r2SCAN-D4/SMD//B3LYP-D4 gives the aqueous oxidation of the Ge-Ge bond of GeH(SiH3)2-GeH3 (a cluster model of SiGe) by HO2⁻ (3 further explicit waters, etchant at 1 mol/L, multistep oxidation) (remark: this method missed its lab check; the change with temperature is unreliable; ωB97M-V's barriers for Ge and SiGe are far above those from measured etch rates) a log10 of the Eyring rate constant per bond (s⁻¹) at 80 °C and 1 M etchant of -1.7.